HfTaNbC3 [P-3m1] was studied in BLYP, where its DOS near EF (about ±0.4 eV) equals 0.328 states/eV per atom.

Within SOGGA, Nb4CuAgAl6 [C2/m] is found to have a DOS near EF (about ±0.4 eV) of 0.454 states/eV per atom.

La3Y2Ta2O12 [Cm] was studied in r2SCAN meta-GGA (remark: doubtful: a missing or small moment may come from starting with too little spin, or none), where its DOS near EF (about ±0.4 eV) equals 0.104 states/eV per atom.

Sr3Hf3Sb2P4 [P-1] was studied in optB86b-vdW, where its DOS near EF (about ±0.4 eV) equals 0.224 states/eV per atom.

Within rev-vdW-DF2, Sn2CAs4 [Aea2] is found to have a DOS near EF (about ±0.4 eV) of 0.226 states/eV per atom.

Al3InN2PAs [Pmm2] was studied in HSE06 hybrid DFT, where its DOS near EF (about ±0.4 eV) equals 0.073 states/eV per atom, its Γ-point frequency of the computational cell's topmost phonon branch equals 594.2 cm-1 and its enthalpy of mixing ΔH_mix from the Pmm2 end members In4N2PAs and Al4N2PAs equals -2.204 meV atom⁻¹.

Ge2SiC [R3m] was studied in optB86b-vdW, where its DOS near EF (about ±0.4 eV) equals 0.119 states/eV per atom.

Within HSE06 hybrid DFT, Y3Bi5O4 [C2] is found to have a DOS near EF (about ±0.4 eV) of 0.266 states/eV per atom.

Within DFT-LDA, V3ZrS5Te3 [P3m1] (on the lattice of Hf3ZrS5Te3) is found to have a DOS near EF (about ±0.4 eV) of 0.774 states/eV per atom, a spin polarisation near the Fermi level of 71.63 % and a largest local spin magnetic moment μ_spin of 1.316 Bohr magnetons.

Ca5Mg [P4/mmm] was studied in rev-vdW-DF2, where its DOS near EF (about ±0.4 eV) equals 1.138 states/eV per atom.

Within DFT (PBEsol), SrMgAuGe2 [I-4m2] is found to have a DOS near EF (about ±0.4 eV) of 0.236 states/eV per atom and a Γ-point frequency of the computational cell's topmost phonon branch of 272.0 cm-1.

Within r2SCAN meta-GGA, MoFe2ScN [P4/mmm] is found to have a DOS near EF (about ±0.4 eV) of 0.594 states/eV per atom and a largest local spin magnetic moment μ_spin of 2.358 Bohr magnetons.